Compound	System	Functional	Remark	Passivation energy referenced to molecular O2 (negative = exothermic, EF at mid-gap of GaN) [eV]	Passivation reaction energy (negative if exothermic) from H2O, releasing H2 (Fermi level at mid-gap of GaN) [eV]
nitrogen-vacancy–oxygen complex near the interface of SiO2-capped polar GaN	5.9 Å deep in GaN, interface 2, N-face (000-1) GaN/SiO2	HISS	one site in one model; not checked against measurements	-5.61	-2.85